DFT results

formula; symmetry; method; E_form [eV/atom]
NaAuSnTe2; P2/c; r²SCAN+rVV10; -0.4
FeGa4; Im-3m; DFT-r2SCAN; -0.1
Mn2RuIr6; P-1; DFT-r2SCAN; -0.1
Y6PuO12; R-3; r²SCAN+U; -3.7
Sr2SnGeSe5; Cmc21; r²SCAN+rVV10; -1.3
NaCrP2S7; C2; DFT-r2SCAN; -0.6
Ca3MgZn4; P4/mmm; DFT-r2SCAN; -0.2
BaPd4BiP2; P4/mmm; DFT-r2SCAN; -0.6
Cs3Pr2SmTe6; C2/m; r²SCAN+rVV10; -1.7
C10H8N2O3S; P-1; r²SCAN+rVV10; -0.2
C5H9NO2; P212121; r²SCAN+rVV10; -0.4
DyNiAl2; Cmcm; DFT-r2SCAN; -0.7
CaAl; Cmcm; DFT-r2SCAN; -0.3
Tl2PaSb2Se6; C2/m; r²SCAN+rVV10; -0.7
V2FeNiIr2Al2; P-4m2; DFT-r2SCAN; -0.6
Pd5IrSe12; C2/m; r²SCAN+rVV10; -0.3